Calculated properties

r²SCAN+U gives a disordered solid solution of CaV0.75Rh0.25O3 (No. 62) a formation energy per atom of -2.72 eV per atom.
r²SCAN+U gives a random alloy of LuNi0.25Co0.75O3 (Pnma) a formation energy per atom of -2.54 eV per atom.
r²SCAN+rVV10 predicts that Al2P2Se6 (No. 146) has a formation energy per atom of -0.46 eV per atom.
r²SCAN+U gives a disordered solid solution of (Fe0.375In0.625)2O3 (No. 167) a formation energy per atom of -1.80 eV per atom.
r²SCAN+rVV10 predicts that InSiTe3 (No. 162) has a formation energy per atom of -0.30 eV per atom.
r²SCAN+rVV10 predicts that a disordered solid solution of Ta0.25W0.75Se2 (No. 194) has a formation energy per atom of -0.69 eV per atom.
r²SCAN gives a disordered solid solution of Cu2ZnSi0.875Sn0.125S4 (No. 31) a formation energy per atom of -0.66 eV per atom.
r²SCAN+rVV10 predicts that Pu2TeI2 (No. 166) has a formation energy per atom of -1.42 eV per atom.
r²SCAN gives a disordered solid solution of Ti3Si0.5As0.5 (No. 86) a formation energy per atom of -0.64 eV per atom.
r²SCAN predicts that a disordered solid solution of Ni0.492Rh0.508 (No. 225) has a formation energy per atom of 0.04 eV per atom.
r²SCAN+rVV10 predicts that a disordered solid solution of GaTeS (S fraction 0.364) (No. 194) has a formation energy per atom of -0.51 eV per atom.
r²SCAN+rVV10 gives Mg3PbBr8 (No. 166) a formation energy per atom of -1.50 eV per atom.